Calculated properties

indium gallium selenide InGaSe2 (P4/mmm), (001) biaxial strain, ε = +3% by PET-OMAD-S (machine-learned potential) (remark: without LO-TO splitting) => highest phonon wavenumber at q = 0 (without LO–TO splitting) 177 cm^-1